DFT results

- low-density amorphous InGaZnO₄ (5.53 g/cm³), O atom (neighbours In at 2.06 Å (which has 5 O), In at 2.10 Å (5 O), In at 2.12 Å (5 O), Zn at 2.23 Å (5 O)), quenched sample no. 4, free of defects, convolved with a 1 eV broadening function, energies calibrated on the observed peak of ZnO: LAK with a full core hole on r2SCAN geometries (remark: such values missed their lab check; a learned potential made the glass) onset energy of the oxygen K-edge NEXAFS spectrum at the 0.25 Mb level 531.74 eV, absorption-weighted mean photon energy ⟨E⟩ at the O K edge from 528 to 548 eV 538.36 eV, O K-edge XAS peak position (1st of 4 peaks) 534.1 eV, O K-edge photoabsorption peak location (no. 2 of 4) 535.7 eV, O K-edge absorption peak energy (3rd of 4 peaks) 540.0 eV, O K-edge XANES peak energy (peak 4 of 4) 542.4 eV